First-principles data

| Compound | Case | Functional | Remark | Result |
|---|---|---|---|---|
| Si-doped tetragonal Hf0.5Zr0.5O2 (P42/nmc) with 6.25% of the cation sites substituted | in-plane cell vectors of the polar phase's (111) plane scaled by -1% biaxial strain, own orientation of lowest energy, one special quasi-random Hf15Zr15Si2O64 cell | r2SCAN+rVV10 | the tetragonal cell is distorted, and is tetragonal only on average | average transverse effective charge Z*_T of Si 3.91 e; average transverse effective charge Z*_T of Hf 5.23 e; average transverse effective charge Z*_T of Zr 5.31 e; average transverse effective charge Z*_T of O -2.59 e |
| amorphous Ga-Zn oxide (Ga:Zn = 1:2) | Zn atom (neighbours O at 1.93, 1.95, 2.01 and 2.10 Å; nearest metal Zn at 2.76 Å; 5.08 Å from the defect) at an O vacancy (charge +1; the missing O was bonded to 1 Ga and 3 Zn; nearest metals Ga at 1.9 Å, Zn at 2.2 Å, Zn at 2.3 Å, Zn at 2.5 Å and Zn at 3.5 Å) | r2SCAN meta-GGA | a learned potential made the glass; it may ionize in a larger cell; this form is never the stable one in HSE06 | s-orbital spin population in the atom's PAW sphere 0.006 electrons; spin-up minus spin-down p occupancy of the atom's PAW sphere 0.004 electrons; spin-up minus spin-down d occupation in the atom's PAW sphere 0.002 electrons |
| amorphous SiO2 with 4.1 OH per nm² | phenylphosphonic acid adsorbed, 1.45 nm² cell | transition-state theory on optB88-vdW//r2SCAN+rVV10 | not checked against measurements; one patch of a glass that a learned potential made; the slab has a lower form | E_a(molecular desorption, 250 °C) in the Arrhenius rate law 1.80 eV; log10 of the molecular desorption rate constant in s⁻¹ at 150 °C -1.7; log10 of the molecular desorption rate constant in s⁻¹ at 250 °C 2.5; log10 of the molecular desorption rate constant in s⁻¹ at 350 °C 5.2; log10 of the molecular desorption rate constant in s⁻¹ at 450 °C 7.2 |
| free-standing (112) slab of tetragonal (P42/nmc) HfO2 with 7 cation layers | orientation given in the axes of a 3.6 × 3.6 × 5.2 Å cell, both faces clean | r2SCAN on r2SCAN+rVV10 geometries | not checked against measurements; the film left that phase as it relaxed, and what it became depends on the search | slab energy in excess of the bulk crystal divided by the total area of both surfaces 1.686 J m-2; excess energy over the monoclinic bulk crystal (space group P21/c) 694.1 meV per cation; vacuum-level difference ΔE_vac between the two sides (absolute value) 0.18 eV |